SiGe in C2/c by PET-OMAD-S (machine-learned potential) -> enthalpy of formation 0.01 eV/atom
CrFeV₂O₈ in C2/m by PBE+U -> enthalpy of formation -2.20 eV/atom